DFT results

- hydroxyl-covered (0001) face of alpha-Al$_{2}$O$_{3}$ bearing 15.3 bridged OH groups per square nanometre, Ga atom (in C2H6Ga; bonded to 2 C, and to 2 O of the surface) of the adsorbed product of the step O-H* + GaMe3 → O-GaMe2* + CH4, coverage 0.73 × 10¹⁴ cm⁻²: PBEsol ΔSCF on r2SCAN+rVV10 geometries (remark: its lab check passed, but had no case like this; its calibration, in a metal, may not carry over; the product may have lower forms) core-level Ga 2p3/2 binding energy (from the vacuum level of the adsorbate-free surface, calibrated to one measured line) 1121.19 eV
- Rh(C$_{2}$H$_{5}$)(CO)$_{2}$* dissociation to Rh(C$_{2}$H$_{4}$)(CO)$_{2}$* + H* on the RhAl(110) surface exposing both Al and Rh: rev-vdW-DF2 (remark: the barrier may be too low, as DFT didn't follow the whole path) C-H distance in the transition state (breaking bond) 1.61 Å, magnitude of the transition state's imaginary frequency (rigid slab) 751 cm-1, net Bader charge on the adsorbate in the transition state -0.83 e, zero-point correction to the forward barrier -0.12 eV
- In-Ga-Zn oxide (amorphous, 3:1:2 metal atomic ratio), O atom (bonded to 2 In and 1 Zn; to 4 In without the defect; 1.78 Å from the defect) at an O vacancy (charge +2; the missing O was bonded to 3 In and 1 Zn; nearest metals Zn at 1.9 Å, In at 1.9 Å, In at 2.6 Å, In at 2.9 Å and In at 3.0 Å): LAK on r2SCAN geometries (remark: such values missed their lab check; a learned potential made the glass) quadrupole coupling C_Q of ¹⁷O -2.95 MHz
- W (wolfram) [#229], slip by 1/2[1$\bar{1}$1] on the (110) plane, ε$_{xx}$ = ε$_{yy}$ = −2%, with x and y in the plane: r2SCAN meta-GGA (remark: not checked against measurements) unstable stacking fault energy (relaxed only along the normal) 1880 mJ/m², fraction of the slip at the energy's maximum (relaxed only along the normal) 0.5, greatest restoring stress (relaxed only along the normal) 22.43 GPa
- gas-phase DI channel e⁻ + NI$_{2}$ → 2e⁻ + NI⁺ + I: r2SCAN-D4//ωB97X-D3(BJ) (remark: not checked against measurements) thermochemical threshold energy at 0 K 11.17 eV
- the aqueous cleavage of the In-N bond of [In(OH)3-NH2]⁻ (a cluster model of InN in an alkali) by acid hydrolysis with H3O⁺, 3 further explicit waters, etchant at 1 mol/L, hydrolysis: ωB97M-V/SMD//B3LYP-D4 (remark: this method missed its lab check; the metal has fewer neighbors than in many solids, so may react far more easily than its film; the metal may hold too few waters; ωB97M-V's barriers on metals are below measured ones) gas-phase electronic part of the Gibbs energy barrier at 25 °C 8.7 kJ/mol, continuum solvation part of the Gibbs energy barrier at 25 °C 44.5 kJ/mol, zero-point part of the Gibbs energy barrier at 25 °C -7.1 kJ/mol, thermal enthalpy part of the Gibbs energy barrier at 25 °C 0.0 kJ/mol, entropic (-TΔS) part of the Gibbs energy barrier at 25 °C -1.2 kJ/mol
- amorphous In-Ga-Zn oxide (In:Ga:Zn = 2:1:2), In atom (bonded to 5 O at 2.12 to 2.17 Å), defect-free, quenched sample 1: LAK on r2SCAN geometries (remark: such values missed their lab check, which had only other elements; a learned potential made the glass) quadrupole coupling C_Q of ¹¹⁵In 177 MHz
- cluster of 3 Ir atoms on the bare InP(110) surface, lowest energy found, reactions with the surface allowed: r2SCAN+rVV10 (remark: this method missed its lab check; may include a change of the surface itself; an atom lies within the surface; it reacts with the surface, and a lower structure may well be missing) energy per atom relative to the bulk metal 0.88 eV, binding energy per atom against free atoms (positive if bound) 6.70 eV